First-principles data

Within r2SCAN+U, CrCoCuF$_{6}$ (space group P$\bar{3}$1c, trigonal) is found to have a V$_{zz}$ at the Cu nucleus of -0.33 ×10²¹ V/m², an asymmetry parameter η of the Cu EFG tensor of 0.00, an absolute value of the nuclear quadrupole coupling constant of copper of 1.78 MHz, a highest Cu NQR frequency of 0.889 MHz, a V$_{zz}$ at the Co nucleus of 9.38 ×10²¹ V/m² and an asymmetry parameter η of the Co EFG tensor of 0.00.